Computed values

When the (110) surface of Pt5Cu [C2/m] (10.7 Å film) is calculated with HSE12s (remark: doubtful: it includes the strain energy of another functional's geometry), the surface energy is 1.9 J/m².

We ran DFT (r2SCAN) on an Ag1 Ca1 Sr1(100) slab [I4mm, tetragonal] (9.5 Å film) and found that its mean distance to the nearest neighbour is 3.180 Å, its distance between the film's outermost nuclei is 7.782 Å and its shortest distance between two atoms is 3.043 Å.

We ran PBEsol+DMFT on a Ge2 La1 Mn3(10-10) slab [P6_3/mmc, hexagonal] (7.0 Å film) and found that its largest lasting moment of a d shell in the paramagnet is 1.371 μB, its largest instantaneous moment of a d shell is 2.475 μB and its mass enhancement of the quasiparticles is 2.207.

We ran DFT (r2SCAN) on an ordered In0.6Al0.4P(100) slab [C2/m, monoclinic] (16.2 Å film) (remark: doubtful) and found that its density of states within about 0.2 eV of the Fermi level is 0.243 states/eV per atom.

When an In dopant on a Mg site in wurtzite magnesium telluride (1 in 18) is calculated with DFT (PBEsol) (remark: doubtful), the net spin moment of the cell is 0.497 μB and the largest spin moment on one atom is 0.110 μB.

We ran MEAM (force field) on Ti6Co7 [R-3m] and found that its lowest optical phonon at the zone centre (negative if imaginary) is 102.4 cm⁻¹.

We ran HSE06+D3(BJ) on a 2D form of P1 Se2 Ti2 [R-3m, rhombohedral] (3 layers) and found that its work function is 5.4 eV.

We ran DFT (PBEsol) on the (0001) face of Mg3BN3 (magnesium boron nitride) [P6_3/m, hexagonal] (11.2 Å film) and found that its electron affinity is 3.0 eV.

When a neutral missing Pt atom (site 2 of 3) in Pt3 Se10 Sn1 Zr1 [P3m1, trigonal] (45-atom cell, from the pure elements) is calculated with SevenNet-l3i5 (machine-learned potential) (remark: doubtful: it includes the strain energy of another functional's geometry), the formation energy is 2.2 eV.

We ran HSEsol on a Cl dopant on an O site (next to 2 Ru) in Ba2 O6 Ru1 Ta1 [Cmmm, orthorhombic] (1 in 18) and found that its density of states within about 0.4 eV of the Fermi level is 0.005 states/eV per atom, its net spin moment of the cell is 2 μB and its largest spin moment on one atom is 0.931 μB.

When La4P4SeS3 [Pmn21] is calculated with PET-OMAD-S+D3(BJ) (machine-learned potential), the bulk modulus is 57 GPa.

When In1 Ni6 Sn1 [P-6m2, hexagonal] is calculated with MACE-MPA-0 (machine-learned potential), the shear modulus (Hill average) is 63.12 GPa, the Young's modulus (Hill average) is 167.1 GPa, the elastic constant C11 is 241.0 GPa, the elastic constant C12 is 121.0 GPa, the elastic constant C13 is 106.2 GPa and the elastic constant C33 is 273.8 GPa.

We ran hybrid DFT (HSE06) on a neutral As-on-P antisite (site 2 of 2) in Ga7P2As5 [Cm] (28-atom cell) and found that its computed widest gap near the Fermi level is 1.714 eV and its computed gap between filled and empty levels is 1.714 eV.

We ran rev-vdW-DF2 on Pd1 Pt1 Se4 [C2/m, monoclinic] and found that its density of states within about 0.4 eV of the Fermi level is 0.292 states/eV per atom.

When an In dopant on an Ag site in Ag1 P1 Pd5 [P4/mmm, tetragonal] (1 in 4) is calculated with r2SCAN+SOC (remark: doubtful: it includes the strain energy of another functional's geometry), the substitution energy is -2.0 eV.

When a Ge2 O6 V1(001) slab [C2/c, monoclinic] (5.2 Å film) is calculated with hybrid DFT (HSE06), the magnetic moment is 0.1 μB per atom.